Calculated properties

compound	case	functional	result
[RuO(NH3)(H2O)4]²⁺ complex in water	geometry: octahedral, multiplicity: 3	ωB97M-V/SMD//B3LYP-D4 with no outer waters	Wiberg bond order of the Ru–NH3 bond 0.49; Ru–O(oxo) Wiberg bond order 1.67; smallest Wiberg bond order among the Ru–OH2 bonds 0.20; largest Wiberg index between ruthenium and any aqua ligand 0.34
aqueous [Ru(NH3)(H2O)5]²⁺	octahedral, singlet	ωB97M-V/SMD//B3LYP-D4 with no outer waters	Wiberg bond order of the Ru–NH3 bond 0.44; smallest Wiberg bond order among the Ru–OH2 bonds 0.24; largest Wiberg index between ruthenium and any aqua ligand 0.29